First-principles data

Calculations on one H2 molecule in organosilicate glass (SiCOH) with one methyl group to each Si (modelled as Si22C22O33H66) (at one cell's lowest site, centred 2.7 Å from the nearest atom of the undisturbed glass, closest contact H to H 2.46 Å) with PBE0-D3(BJ) on r2SCAN+rVV10 geometries (remark: not checked against measurements; the glass is a bond-switching model) yield an E$_{sol}$ (vs. free gas, < 0 if bound) of -0.14 eV. Calculations on a full inhibitor layer of aniline (bound by aniline + OH* → C6H6N* + H2O) on amorphous Ta$_2$O$_5$ with 4.7×10¹⁴ OH/cm² (1.27 nm² cell, 3.9 molecules per nm²) with r2SCAN+rVV10 (remark: one patch of a glass that a learned potential made; the full layer is unfavourable at 200 °C and 100 Pa; the slab has a lower form) yield a highest occupied level of the slab relative to vacuum of -4.81 eV and a slab CBM position on the absolute (vacuum) energy scale of -3.19 eV. With hybrid DFT (HSE06), we obtain for substitutional Cl at the O site in a-InGaZnO with In:Ga:Zn = 1:1:4 (at an O site originally bonded to Ga at 1.84 Å, Zn at 1.99 Å, In at 2.18 Å, Zn at 2.25 Å, Fermi level at the conduction band minimum, against ½Cl2 and ½O2) (remark: a learned potential made the glass; not checked against measurements; one site in one model) a charged-state formation energy (q = +1) of 2.05 eV and a charged-state formation energy (q = -1) of 2.85 eV. Calculations on the Σ53 (950)[001] symmetric tilt grain boundary in fcc Cu with RPBE (remark: not checked against measurements) yield a work of separation, W$_{sep}$ of 2.00 J/m². With r2SCAN+rVV10//rev-vdW-DF2, we obtain for cyclo[BBB] adsorbed on Rh(111) (remark: the same calculation in rev-vdW-DF2 missed its lab check; some starts fell apart, so it may be short-lived; the slab's lower magnetic state isn't used) a formation energy referenced to gas-phase BH$_3$ and H$_2$ of -3.21 eV. Calculations on an In atom (bonded to 5 O at 2.05 to 2.23 Å) in In$_2$O$_3$ in the amorphous phase (defect-free, quenched sample 3) with HSE06 on r2SCAN geometries (remark: such values missed their lab check, which had only other elements; a learned potential made the glass) yield a C_Q (e²qQ/h) of ¹¹⁵In of 127 MHz. With HSE06-D3(BJ)//r2SCAN+rVV10, we obtain for the reaction Al(CH3)2* + F* + Al(CH3)3(g) → Al(CH3)3* + AlF(CH3)2(g) at the added Al atom (originally bonded to 5 F) on AlF$_3$/α-AlF$_3$(01-12) with one AlF$_3$ unit added (1.92 nm² cell) (remark: not checked against measurements; a state may be metastable) a ligand uptake energy (negative = exothermic) of 0.81 eV. With r2SCAN+rVV10 on rescaled r2SCAN geometries, we obtain for an interstitial P atom in W (#229) (most stable site, P next to 6 W, P taken from P2 gas) (remark: not checked against measurements) a solution energy E$_{sol}$ excluding zero-point energy of 4.78 eV and an energy of solution corrected for zero-point vibrations using r2SCAN frequencies of 4.84 eV. Calculations on ligand detachment on Al-terminated RuAl(100) (Al(N(CH$_3$)$_3$) → Al + N(CH$_3$)$_3$, all species adsorbed) with harmonic transition-state theory on RPBE//rev-vdW-DF2 (remark: a lower minimum than the products' lies just after the saddle; only an estimate, as no saddle converged) yield a common logarithm of the rate constant of the back reaction in s⁻¹ per site, at 300 °C and unit coverages of 10.0. Calculations on gaseous WF2Cl4 (name: tetrachlorodifluorotungsten) with binary-encounter-Bethe (BEB) theory on Hartree-Fock orbitals with an ωB97M-V threshold (remark: not checked against measurements; Hartree-Fock's electronic state may differ from DFT's) yield an electron-impact ionization rate constant (Maxwellian EEDF, T$_e$ = 2 eV) of 1.4e-16 m³/s, an electron-impact ionization rate constant (Maxwellian EEDF, T$_e$ = 3 eV) of 1.7e-15 m³/s, an electron-impact ionization rate constant (Maxwellian EEDF, T$_e$ = 5 eV) of 1.5e-14 m³/s and an electron-impact ionization rate constant (Maxwellian EEDF, T$_e$ = 10 eV) of 9.4e-14 m³/s. Calculations on the Si_Ti substitutional defect at the (131) twin boundary in C54-type TiSi$_2$ (one antisite atom per 0.73 nm², with a the shortest axis and c the longest) with RPBE (remark: not checked against measurements) yield a Rice-Wang strengthening energy per antisite atom (positive = strengthening, negative = embrittling), antisite atom remaining in its as-cleaved surface site of -0.47 eV. Calculations on gaseous CO (name: carbon monoxide) with ωB97M-V without VV10//ωB97X-D3(BJ) (remark: not checked against measurements) yield an isotropic static electronic polarizability of 1.97 Å3. Calculations on the reaction 11 Al(C2H5)3(g) + [RuCl4]2(g) → Ru2Al3(s) + 8 Al(C2H5)2Cl(g) + 17/2 C2H4(g) + 17/2 C2H6(g) with r2SCAN+rVV10//rev-vdW-DF2 (remark: this method missed its lab check, putting depositions too far uphill) yield a ΔE$_{elec}$ of reaction of -14.77 eV, a Δ$_r$G at 200 °C, p$_i$ = 1 bar for every gas of -23.04 eV, a Δ$_r$G at 300 °C, p$_i$ = 1 bar for every gas of -24.68 eV and a Δ$_r$G at 400 °C, p$_i$ = 1 bar for every gas of -26.26 eV. Calculations on the gas-phase reaction CaCp2 → CaCp + Cp with CCSD(T)//PBE0-D3(BJ) (remark: not checked against measurements) yield a bond strength as the dissociation enthalpy at T = 298 K of 396.1 kJ mol⁻¹. Calculations on the initial uptake of (cyclopentadienyl)tris(dimethylamido)hafnium with no inhibitor on TiN(111) bearing a full monolayer of O on the next N sites, one third of them capped with H, vs. amorphous SiO$_2$ at 4.1 OH/nm² (precursor at 10 Pa) with transition-state theory on r2SCAN+rVV10 (no better than guessing on published processes) (remark: this method missed its lab check on sticking probabilities; first steps on ideal surfaces, not a film's selectivity; one patch of a glass that a learned potential made; the slab has a lower form; this approach missed its lab check on selectivity; uptake on oxidised TiN may be too high) yield a log10(rate on oxidised TiN / rate on SiO$_2$) at 150 °C of 0.0, a log10(rate on oxidised TiN / rate on SiO$_2$) at 250 °C of 0.0 and a log10(rate on oxidised TiN / rate on SiO$_2$) at 350 °C of 0.0. With r2SCAN+rVV10 on rescaled r2SCAN geometries, we obtain for a neutral missing Si atom in Ti$_5$Si$_3$ (#193) (removed Si referred to the pure element) (remark: not checked against measurements) an energy of formation of 4.2 eV. With transition-state theory on PBE0-D3(BJ), we obtain for the gas-phase reaction SiCl4 + H2O → SiCl3(OH) + HCl (remark: not checked against measurements; the barrier from the reactants' complex may be much higher) a log10 of the pseudo-first-order rate constant in s⁻¹ at 100 Pa of co-reactant and 200 °C of -6.1, a log10 of the pseudo-first-order rate constant in s⁻¹ at 100 Pa of co-reactant and 300 °C of -4.4 and a log10 of the pseudo-first-order rate constant in s⁻¹ at 100 Pa of co-reactant and 400 °C of -3.3. With DFT (r2SCAN), we obtain for a Ga atom (bonded to 4 O; 3.21 Å from the defect) at an O vacancy holding one H (charge -1; as H on metal; the missing O was bonded to 2 In and 1 Ga; nearest metals Zn at 1.5 Å, In at 1.9 Å, Zn at 2.1 Å, Zn at 2.6 Å and Ga at 3.0 Å) in InGaZnO$_4$ quenched into the amorphous state at 270 K ps⁻¹ (remark: such values missed their lab check; a learned potential made the glass; metals trap two of the electrons, and in HSE06 such forms are almost never as stable as charge +1; includes a lasting rearrangement of the glass) a nuclear quadrupole coupling constant C_Q of ⁷¹Ga of 20.4 MHz and an EFG asymmetry parameter η of 0.73. Calculations on the aqueous cleavage of the Si-C bond of Si(OH)3-CH2Cl (a cluster model of a low-k film, as made or after a plasma) by water (3 further explicit waters, in pure water, associative path) with ωB97M-V/SMD//B3LYP-D4 (remark: this method missed its lab check) yield an E$_{el}$(reactant complex) − E$_{el}$(separated reactants) of -40.6 kJ mol⁻¹, an electronic energy of the Si–O bond-forming first transition state with respect to the separated reactants of 5.6 kJ mol⁻¹, a relative electronic energy of the adduct intermediate (separated reactants set to zero) of -2.8 kJ mol⁻¹, an E$_{el}$(TS2, Si–C breaking and 2 H transfers) − E$_{el}$(separated reactants) of 117.0 kJ mol⁻¹ and an electronic energy of the product complex relative to the isolated reactants of -132.2 kJ mol⁻¹. Calculations on an isolated neutral Ni–Bi atom pair (lowest electronic state found, relative to the separate atoms) with scalar-relativistic CCSD(T) (remark: not checked against measurements; lacks spin-orbit coupling, which matters here) yield an E$_{int}$ at R = 1 Å of 197.6 eV, an E$_{int}$ at R = 1.1 Å of 124.1 eV, an E$_{int}$ at R = 1.2 Å of 78.26 eV, an E$_{int}$ at R = 1.3 Å of 49.28 eV, an E$_{int}$ at R = 1.4 Å of 31.04 eV and an E$_{int}$ at R = 1.5 Å of 19.41 eV. With DFT (r2SCAN), we obtain for the 11 O atoms (those within 4 Å of the defect) at an O vacancy (charge 0; the missing O was bonded to 1 Ga and 2 Zn; nearest metals Ga at 1.6 Å, Zn at 1.7 Å, Zn at 2.4 Å, Zn at 2.8 Å and Zn at 2.8 Å) in a-GaZnO (Ga:Zn = 1:5) (remark: not checked against measurements; a learned potential made the glass) an average initial-state O 1s BE shift vs. the same atoms in the defect-free cell of 0.05 eV. With r2SCAN ΔSCF on HSE06 geometries, we obtain for an O atom (bonded to 4 Al at 1.81 to 2.01 Å; 5.8 Å into the amorphous Al2O3 from the interface) in a stack of As-terminated In$_{0.5}$Ga$_{0.5}$As(001) capped with Al$_2$O$_3$ (remark: atoms' shifts narrowly missed their lab check; one small model of the interface; the alloy is an ordered stand-in) a ΔBE(O 1s) vs. the amorphous Al$_2$O$_3$ interior mean of 0.62 eV. With ωB97M(2)//PBE0-D3(BJ), we obtain for the gas-phase reaction [La(NEtMe)3]2 → 2 La(NEtMe)3 (remark: not checked against measurements) a reaction enthalpy for dissociation at 298 K of 213.9 kJ mol⁻¹. Calculations on Ta(NMe2)5 adsorbed on Si(111), with one CH3 on each top Si atom (coverage 0.87 per nm², intact) with r2SCAN+rVV10 yield a min. nonbonded d(H···H), adsorbate-surface of 2.29 Å, a largest adsorption-induced change in Ta-N bond length of 0.016 Å and a largest adsorption-induced change in C-H bond length of 0.011 Å.